formula	system	functional	remark	electric quadrupole coupling constant C_Q of the O-17 nucleus [MHz]
reduced-density amorphous InGaZnO4 (ρ = 4.75 g cm⁻³)	O atom (bonded to 1 In and 3 Zn; 3.04 Å from the defect) at interstitial H (charge -1; as H on metal; nearest metals Zn at 1.7 Å, In at 2.1 Å, Zn at 2.9 Å, In at 2.9 Å and Ga at 3.3 Å)	LAK on r2SCAN geometries	such values missed their lab check; a learned potential made the glass; usually not the lowest form at this charge	3.61